Computed values

## monoclinic hafnium oxide, sulfur-aluminum pair (SO–AlHf), charge 0, spin 1/2, on the O site with 3 Hf at a mean 2.08 Å, about C1 symmetry, nucleus: O with 1 Al at 2.09 Å, 2 Hf at 2.10 to 2.11 Å and 1 S at 2.28 Å, 2.28 Å from the atom with the most spin
PBEsol on HSE06 geometries results
remark: this charge is never the stable one
a_iso(¹⁷O): -52.0 MHz
anisotropic ¹⁷O hyperfine coupling constant b (A∥ = a + 2b): -47.8 MHz
C_Q(¹⁷O): -3.71 MHz
atomic spin population (Voronoi partitioning): 0.301 electrons